Q: What does r²SCAN give for a neutral vacant Se site (site 5 of 5) in trigonal ordered Pb2SnSe2.5Te0.5 (P3m1) (supercell of 36 atoms)?
A: The mean outward NN displacement Δr around the defect is -0.096 Å and the greatest distance moved by any host atom is 0.140 Å.

Task: estimate the PBEsol result for a neutral Cd vacancy in Yb5Cu2Cd (I4/mcm) (32-atom cell) (remark: doubtful: the average over energy may be far from the value at the Fermi level itself, and can even change the other way).
Answer: D(E) averaged from about 0.4 eV below to about 0.4 eV above E_F 6.386 states/eV per atom